Calculations on chromium ditelluride [Pnnm] ((001) plane strained biaxially by -0.5%) with PBEsol+DMFT (remark: not the ground state) yield a maximum PM-phase persistent d-shell moment of 2.616 μ_B and a maximum equal-time d-shell moment of 3.026 μ_B.
With PBEsol, we obtain for ScInSe2O8 [P-3m1] an optical constant k at λ = 193 nm of 0.936.
With PBEsol, we obtain for Cr2Ir2Co2GaSi [P-4m2] a calculated energy gap of 0.00 eV.
With LDA, we obtain for vanadium(III) bromide [C2/m] ((100)-layered antiferromagnetic order) a calculated energy gap of 0.00 eV.